We ran DFT (PBEsol) on the Hf6GaBi2(10-10) surface in P-62m (13.1 Å thick film) and found that its surface energy is 1.50 J/m2. When the LiCl(100) surface in P42/mnm (13.1 Å thick film) is calculated with r²SCAN+D4, the surface energy is 0.23 J/m2.